1. zinc-blende CdTe (F-43m), +1.5% biaxial strain in the (001) plane: RPBE directional harmonic mean hole mass ⟨1/m$_h$*⟩⁻¹ 0.155 m_0; vs experimental value: unstrained CdTe (F-43m): hole mass 0.63 m_e